First-principles data

WC run on tungsten sulfide WS2, 2D sheet, +1.5% uniaxial strain along the shortest lattice vector finished: ΔE vs. the undeformed cell = 2.706 meV atom⁻¹, uniaxial membrane stress (negative in compression) = 2.062 N/m
r2SCAN run on Sn2BiPCl2, 2D sheet finished: ⟨d_NN⟩ = 2.449 angstrom, vertical height h between the lowest and highest atoms = 3.789 angstrom, length of lattice vector a = 4.206 angstrom, b lattice parameter = 7.281 angstrom, average distance from the Bi site to its 3 nearest neighbors = 2.883 angstrom
PBEsol run on tetragonal ordered MgSe0.8Te0.2 (I-4m2) finished: atomic volume = 27.5 Å³ per atom
BLYP run on tetragonal ordered Hf0.75Zr0.25O2 (P-4m2) finished: m_e* = 0.98 m₀
PBEsol run on MnPt2Pd9 (P-3m1) (remark: doubtful) finished: net spin moment = 0.46 μB/atom
PBE run on VPtSi (F-43m), at 16 GPa finished: net spin moment = 0.33 μB/atom
PBEsol run on Cu2NiSnS4 (I-4), -0.75% biaxial strain in the (001) plane finished: length of lattice vector a = 5.215 angstrom, c-axis length = 10.77 angstrom, density = 4.905 g/cm³, ⟨d_NN⟩ = 2.233 angstrom, minimum distance from Cu to its nearest neighbors = 2.254 angstrom, d_max from Cu to its first coordination shell = 2.260 angstrom
SCAN run on tetragonal Ti2Ru3RhAl2 intermetallic (P4/mmm) (remark: doubtful: it includes the strain energy of another functional's geometry) finished: enthalpy of formation = -0.98 eV/atom